Computed values

* monoclinic HfO2 (P21/c), Ti on Hf's site next to interstitial F, charge -1: r²SCAN (remark: such values missed their lab check) ΔEB(O 1s) w.r.t. perfect bulk (initial-state approx., 1 atom, 1.3 Å from defect center) -0.27 eV, ΔEB(O 1s) w.r.t. perfect bulk (initial-state approx., 1 atom, 2.0 Å from defect center) -0.13 eV, ΔEB(O 1s) w.r.t. perfect bulk (initial-state approx., 1 atom, 2.1 Å from defect center) -0.47 eV, ΔEB(O 1s) w.r.t. perfect bulk (initial-state approx., 1 atom, 2.2 Å from defect center) 0.13 eV, ΔEB(O 1s) w.r.t. perfect bulk (initial-state approx., 1 atom, 2.8 Å from defect center) -0.32 eV, ΔEB(O 1s) w.r.t. perfect bulk (initial-state approx., 1 atom, 3.0 Å from defect center) 0.15 eV
* monoclinic ZrO₂, Nb_Zr–V_Zr pair, net charge -3 e: r²SCAN (remark: such values missed their lab check) ΔEB(O 1s) w.r.t. perfect bulk (initial-state approx., 1 atom, 1.3 Å from defect center) -0.36 eV, ΔEB(O 1s) w.r.t. perfect bulk (initial-state approx., 1 atom, 1.4 Å from defect center) -0.11 eV, ΔEB(O 1s) w.r.t. perfect bulk (initial-state approx., 1 atom, 2.5 Å from defect center) 0.00 eV, ΔEB(O 1s) w.r.t. perfect bulk (initial-state approx., 1 atom, 2.6 Å from defect center) -1.22 eV, initial-state O 1s core-level binding-energy shift relative to the perfect crystal (single atom 2.8 Å from the defect center, lower value of the 2 inequivalent sites at that distance) -0.92 eV, initial-state chemical shift of the oxygen 1s binding energy, referenced to the perfect lattice, for the atom with the higher value of 2 distinct kinds lying 2.8 Å from the centre of the defect -0.45 eV
* bixbyite Y₂O₃, Hf_Y–Oᵢ pair, q = -1, 6-fold coordinated Y site, host Y–O bond lengths 2.25–2.33 Å: r²SCAN (remark: such values missed their lab check) ΔEB(O 1s) w.r.t. perfect bulk (initial-state approx., 1 atom, 1.0 Å from defect center) -0.82 eV, initial-state O 1s core-level binding energy shift relative to the pristine crystal, averaged over 2 atoms at 2.1 Å from the defect center (lower value of 2 inequivalent site types at that distance) -0.30 eV, initial-state chemical shift of the oxygen 1s binding energy, referenced to the perfect lattice, for the atom with the higher value of 2 distinct kinds lying 2.1 Å from the centre of the defect -0.18 eV, ΔEB(O 1s) w.r.t. perfect bulk (initial-state approx., 1 atom, 2.7 Å from defect center) 0.00 eV, ΔEB(O 1s) w.r.t. perfect bulk (initial-state approx., 1 atom, 3.0 Å from defect center) -0.11 eV, ΔEB(O 1s) w.r.t. perfect bulk (initial-state approx., 1 atom, 3.3 Å from defect center) -0.45 eV
* β-Ga2O3 (C2/m), C on O's site next to Zr on Ga's site, charge -1, on the Ga site with 6 O at 1.94 to 2.08 Å and the O site with 4 Ga at 1.87 to 2.08 Å: r²SCAN (remark: such values missed their lab check) initial-state O 1s core-level binding energy shift relative to the pristine crystal, averaged over 2 atoms at 3.2 Å from the defect center (lower value of 2 inequivalent site types at that distance) -0.54 eV, initial-state chemical shift of the oxygen 1s binding energy, referenced to the perfect lattice, for the atom with the higher value of 2 distinct kinds lying 3.2 Å from the centre of the defect -0.48 eV, average change in oxygen 1s binding energy from its perfect-crystal value for 2 atoms 3.8 Å from the defect center (initial-state approximation) -0.55 eV, ΔEB(O 1s) w.r.t. perfect bulk (initial-state approx., 1 atom, 4.0 Å from defect center) -0.56 eV
* hafnon (HfSiO₄), La_Hf–P_Si pair, net charge -2 e: r²SCAN (remark: such values missed their lab check) initial-state O 1s core-level binding-energy shift relative to the perfect crystal (single atom 4.6 Å from the defect center, lower value of the 2 inequivalent sites at that distance) -0.93 eV, initial-state chemical shift of the oxygen 1s binding energy, referenced to the perfect lattice, for the atom with the higher value of 2 distinct kinds lying 4.6 Å from the centre of the defect -0.72 eV
* HfZrO4 (Pc), Sc on Hf's site next to Ta on Hf's site, polar orthorhombic phase, Hf and Zr in alternate (001) planes, charge 0: r²SCAN (remark: such values missed their lab check) ΔEB(O 1s) w.r.t. perfect bulk (initial-state approx., 1 atom, 4.9 Å from defect center) 0.01 eV
* α-Al₂O₃ (R3̄c), Cl_O–Mg_Al pair, net charge 0 e: r²SCAN (remark: such values missed their lab check) ΔEB(O 1s) w.r.t. perfect bulk (initial-state approx., 1 atom, 3.6 Å from defect center) 0.11 eV, ΔEB(O 1s) w.r.t. perfect bulk (initial-state approx., 1 atom, 3.8 Å from defect center) 0.15 eV, ΔEB(O 1s) w.r.t. perfect bulk (initial-state approx., 1 atom, 4.7 Å from defect center) 0.34 eV, ΔEB(O 1s) w.r.t. perfect bulk (initial-state approx., 1 atom, 5.0 Å from defect center) -0.23 eV
* MgO, Li_Mg–Hᵢ pair, net charge 0 e: r²SCAN (remark: such values missed their lab check) ΔEB(O 1s) w.r.t. perfect bulk (initial-state approx., 1 atom, 1.7 Å from defect center) 2.19 eV, ΔEB(O 1s) w.r.t. perfect bulk (initial-state approx., 1 atom, 2.0 Å from defect center) -0.06 eV, average change in oxygen 1s binding energy from its perfect-crystal value for 2 atoms 2.2 Å from the defect center (initial-state approximation) -0.28 eV, ΔEB(O 1s) w.r.t. perfect bulk (initial-state approx., 1 atom, 2.3 Å from defect center) -0.27 eV, ΔEB(O 1s) w.r.t. perfect bulk (initial-state approx., 1 atom, 2.7 Å from defect center) -0.30 eV, ΔEB(O 1s) w.r.t. perfect bulk (initial-state approx., 1 atom, 3.3 Å from defect center) 0.09 eV